First-principles data

- hydroxylated α-Al2O3(0001), with 15.3 bridging OH per nm², surface Al atom (bonded to 5 O; 1.4 Å below the adsorbate-free surface's top heavy atom) beside intact adsorbed TaCl5, coverage 0.73 per nm²: r²SCAN+rVV10 (remark: a bond of the surface opens) shortest Al–O bond 1.78 Å, longest Al-O bond distance 1.91 Å